ScAlB10N12 (Imm2) / PBE+D3(BJ) (remark: doubtful: the cell and its end members may not have kept one structure) / mixing energy relative to AlB₅N₆ and ScB₅N₆ in the P6̄2m structure 16.56 meV atom⁻¹